Simulation summary

Crystal, Space group, Case, Method, Result
Ni, P63/mmc, "(10-10) surface, ending in Ni over 2 Ni", r2SCAN, magnetization integrated within the sphere around each topmost Ni atom 0.85 μB
Y2Ni3Si5, Ibam, "neutral Ni vacancy, site 4a at 0 0 0.25, Ni-rich", r2SCAN, ΔE_f 2.09 eV
BeZnGe2As4, I-4, "Fe on Zn's site, in the growth that favours it most", r2SCAN with HSE06 band edges, ΔH_f (E_F = E_VBM + E_g/2) 0.68 eV
Na2MgCl4(010) surface, "Pbam, #55", "outermost layer Cl, subsurface Mg, from the bulk band edges", HSE06, electron affinity χ 2.03 eV